Calculated properties

6-atom cobalt cluster on the α-cristobalite SiO₂(101) surface functionalized with 4.9 NH₂ groups per nm², unreacted with the surface; r2SCAN+rVV10 (remark: this method missed its lab check; may include a change of the surface itself; the surface is metastable, as it has a lower form; the flat form isn't level); energy of the heaped or upright form relative to the flat-lying form: -1.73 eV